DFT results

[HSE06] sapphire (aluminum oxide), Al-site Y paired with Al-site Zn, charge +1, spin 1, about C1 symmetry, nucleus: O with 4 Al at 1.86 to 2.00 Å, 4.7 Å from the atom with the most spin: smallest-magnitude principal value of the ¹⁷O hyperfine tensor = 0.64 MHz, ¹⁷O principal hyperfine coupling constant (middle by magnitude) = 0.67 MHz, largest-magnitude principal value of the ¹⁷O hyperfine tensor = -17.6 MHz, core contribution to the ¹⁷O Fermi contact term = 4.94 MHz
[HSE06] alpha-quartz germania in P3121, no. 152, Ge-site Hf paired with an O-site vacancy, charge +1, spin 1/2, about C1 symmetry, nucleus: O with 2 Ge at 1.74 to 1.78 Å, 1.78 Å from the atom with the most spin (remark: this charge is never the stable one): smallest-magnitude principal value of the ¹⁷O hyperfine tensor = -6.58 MHz, ¹⁷O principal hyperfine coupling constant (middle by magnitude) = -7.48 MHz, largest-magnitude principal value of the ¹⁷O hyperfine tensor = -72.8 MHz, core contribution to the ¹⁷O Fermi contact term = 18.2 MHz
[HSE06] polar orthorhombic hafnia in Pca21, no. 29, O-site F paired with Hf-site La, charge +1, spin 1/2, on the O site with 3 Hf at a mean 2.10 Å, about C1 symmetry, nucleus: O with 1 O at 2.07 Å and 4 Hf at 2.19 to 2.33 Å, 2.07 Å from the atom with the most spin (remark: a lower, rearranged state exists; the electron may be partly the host's own): smallest-magnitude principal value of the ¹⁷O hyperfine tensor = -5.75 MHz, ¹⁷O principal hyperfine coupling constant (middle by magnitude) = -6.19 MHz, largest-magnitude principal value of the ¹⁷O hyperfine tensor = -205 MHz, core contribution to the ¹⁷O Fermi contact term = 56.6 MHz
[HSE06] rock salt magnesium oxide, Mg-site Na paired with Mg-site Ti, charge -1, spin 1, about C2v symmetry, nucleus: O with 6 Mg at 2.10 to 2.11 Å, 4.72 Å from the atom with the most spin, mean of 4 alike: smallest-magnitude principal value of the ¹⁷O hyperfine tensor = -0.21 MHz, ¹⁷O principal hyperfine coupling constant (middle by magnitude) = -0.21 MHz, largest-magnitude principal value of the ¹⁷O hyperfine tensor = -0.58 MHz, core contribution to the ¹⁷O Fermi contact term = 0.02 MHz
[HSE06] cubic Y2O3 in Ia-3, Zn on Y's site, charge +1, spin 1, on the Y site with 6 O at a mean 2.28 Å, about C2 symmetry, nucleus: O with 3 Y at 2.26 to 2.36 Å, with the most spin, mean of 2 alike (remark: a lower, rearranged state exists): smallest-magnitude principal value of the ¹⁷O hyperfine tensor = 39.9 MHz, ¹⁷O principal hyperfine coupling constant (middle by magnitude) = 40.6 MHz, largest-magnitude principal value of the ¹⁷O hyperfine tensor = -143 MHz, core contribution to the ¹⁷O Fermi contact term = 52.0 MHz
[HSE06] m-zirconium dioxide, Zr-site Ge paired with a F interstitial defect, charge 0, spin 1/2, about C1 symmetry, nucleus: O with 1 O at 2.07 Å and 3 Zr at 2.10 to 2.16 Å, 2.07 Å from the atom with the most spin (remark: a lower, rearranged state exists): smallest-magnitude principal value of the ¹⁷O hyperfine tensor = 7.17 MHz, ¹⁷O principal hyperfine coupling constant (middle by magnitude) = 7.59 MHz, largest-magnitude principal value of the ¹⁷O hyperfine tensor = -174 MHz, core contribution to the ¹⁷O Fermi contact term = 52.6 MHz
[HSE06] hafnon (hafnium silicate), Hf-site Cu, charge +1, spin 2, about C1 symmetry, nucleus: O with 1 Si at 1.67 Å and 1 Hf at 2.15 Å, 2.94 Å from the atom with the most spin (remark: a lower, rearranged state exists): smallest-magnitude principal value of the ¹⁷O hyperfine tensor = 16.5 MHz, ¹⁷O principal hyperfine coupling constant (middle by magnitude) = 17.3 MHz, largest-magnitude principal value of the ¹⁷O hyperfine tensor = -70.6 MHz, core contribution to the ¹⁷O Fermi contact term = 24.6 MHz
[HSE06] alpha-quartz silica, Ir interstitial defect, charge 0, spin 1/2, about C1 symmetry, nucleus: O with 2 Si at 1.61 to 1.62 Å, 3.37 Å from the atom with the most spin: smallest-magnitude principal value of the ¹⁷O hyperfine tensor = -1.56 MHz, ¹⁷O principal hyperfine coupling constant (middle by magnitude) = -1.59 MHz, largest-magnitude principal value of the ¹⁷O hyperfine tensor = -5.32 MHz, core contribution to the ¹⁷O Fermi contact term = 0.76 MHz
[HSE06] rutile titanium dioxide in P42/mnm, no. 136, Ti-site Co, charge +1, spin 1, about C1 symmetry, nucleus: O with 3 Ti at 1.94 to 1.98 Å, 2.83 Å from the atom with the most spin (remark: this charge is never the stable one): smallest-magnitude principal value of the ¹⁷O hyperfine tensor = -0.29 MHz, ¹⁷O principal hyperfine coupling constant (middle by magnitude) = -0.39 MHz, largest-magnitude principal value of the ¹⁷O hyperfine tensor = -4.98 MHz, core contribution to the ¹⁷O Fermi contact term = 1.18 MHz
[HSE06] cubic carbon in Fd-3m, no. 227, substitutional Al dopant paired with a substitutional O dopant, charge 0, spin 1/2, about Cs symmetry, nucleus: O with 2 C at 1.45 Å and 1 Al at 1.71 Å, part of the defect, 2.09 Å from the atom with the most spin: smallest-magnitude principal value of the ¹⁷O hyperfine tensor = -166 MHz, ¹⁷O principal hyperfine coupling constant (middle by magnitude) = -167 MHz, largest-magnitude principal value of the ¹⁷O hyperfine tensor = -205 MHz, core contribution to the ¹⁷O Fermi contact term = 7.50 MHz
[HSE06] wurtzite zinc oxide, Zn-site Ag paired with a Li interstitial defect, charge +1, spin 1/2, about Cs symmetry, nucleus: O with 1 Li at 1.83 Å, 3 Zn at 1.98 to 2.03 Å and 1 Ag at 2.38 Å, 2.38 Å from the atom with the most spin, mean of 2 alike: smallest-magnitude principal value of the ¹⁷O hyperfine tensor = -4.10 MHz, ¹⁷O principal hyperfine coupling constant (middle by magnitude) = -4.24 MHz, largest-magnitude principal value of the ¹⁷O hyperfine tensor = -44.6 MHz, core contribution to the ¹⁷O Fermi contact term = 11.5 MHz
[HSE06] hexagonal La2O3 in P-3m1, Sr on La's site next to interstitial H, charge -1, spin 1/2, about Cs symmetry, nucleus: O with 3 La at 2.32 to 2.41 Å, 1 Sr at 2.44 Å and 1 H at 2.47 Å, 2.47 Å from the atom with the most spin, mean of 2 alike (remark: this charge is never the stable one): smallest-magnitude principal value of the ¹⁷O hyperfine tensor = -2.65 MHz, ¹⁷O principal hyperfine coupling constant (middle by magnitude) = -2.77 MHz, largest-magnitude principal value of the ¹⁷O hyperfine tensor = -34.1 MHz, core contribution to the ¹⁷O Fermi contact term = 8.97 MHz
[HSE06] beta-gallium(III) oxide in C2/m, no. 12, Ga-site Fe paired with O-site S, charge 0, spin 5/2, on the O site with 3 Ga at a mean 1.91 Å and the Ga site with 6 O at a mean 2.00 Å, about C1 symmetry, nucleus: O with 3 Ga at 1.86 to 2.10 Å and 1 Fe at 2.15 Å, 2.15 Å from the atom with the most spin: smallest-magnitude principal value of the ¹⁷O hyperfine tensor = -7.62 MHz, ¹⁷O principal hyperfine coupling constant (middle by magnitude) = -7.83 MHz, largest-magnitude principal value of the ¹⁷O hyperfine tensor = -15.4 MHz, core contribution to the ¹⁷O Fermi contact term = 1.82 MHz
[HSE06] tetragonal zirconium silicate in I41/amd, no. 141, Zr-site La paired with a H interstitial defect, charge -1, spin 1/2, about C1 symmetry, nucleus: O with 1 Si at 1.61 Å and 2 Zr at 2.20 to 2.22 Å, 2.22 Å from the atom with the most spin (remark: this charge is never the stable one): smallest-magnitude principal value of the ¹⁷O hyperfine tensor = 2.57 MHz, ¹⁷O principal hyperfine coupling constant (middle by magnitude) = 7.47 MHz, largest-magnitude principal value of the ¹⁷O hyperfine tensor = 7.93 MHz, core contribution to the ¹⁷O Fermi contact term = 0.53 MHz
[HSE06] ordered Hf0.5Zr0.5O2 in Pc, no. 7, Hf-site Ti paired with Hf-site Y, polar orthorhombic phase, Hf and Zr in alternate (001) planes, charge 0, spin 1/2, about C1 symmetry, nucleus: O with 1 Ti at 1.87 Å, 1 Zr at 2.25 Å and 1 Y at 2.55 Å, 2.26 Å from the atom with the most spin (remark: a lower, rearranged state exists): smallest-magnitude principal value of the ¹⁷O hyperfine tensor = 11.3 MHz, ¹⁷O principal hyperfine coupling constant (middle by magnitude) = 12.8 MHz, largest-magnitude principal value of the ¹⁷O hyperfine tensor = -163 MHz, core contribution to the ¹⁷O Fermi contact term = 51.4 MHz
[HSE06] cassiterite (tin dioxide), Sn-site Hg, charge -1, spin 1/2, about C2h symmetry, nucleus: O with 3 Sn at 2.05 to 2.08 Å, 4.69 Å from the atom with the most spin, mean of 2 alike: smallest-magnitude principal value of the ¹⁷O hyperfine tensor = -5.41 MHz, ¹⁷O principal hyperfine coupling constant (middle by magnitude) = -5.43 MHz, largest-magnitude principal value of the ¹⁷O hyperfine tensor = -14.9 MHz, core contribution to the ¹⁷O Fermi contact term = 2.45 MHz